Computed values

Q: What does an optimally tuned hybrid with spin-orbit coupling give for chalcopyrite CuGaTe₂ (I-42d, tetragonal)?
A: The calculated band gap is 1.24 eV.
Measurements on it find a band gap of 1.24 eV (300 K, p-type).

Task: estimate the r2SCAN result for La17Sn6RuO36 (P1).
Answer: atomic volume 17.4 Å3/atom

Q: What does r2SCAN give for the (100) face of Mo₅NiTa₆ (Immm, orthorhombic) (non-spin-polarized)?
A: The E_vac − EF is 4.64 eV.

Task: estimate the r2SCAN result for the (211) face of BW₂ (I4/mcm, tetragonal).
Answer: E_vac − EF 4.79 eV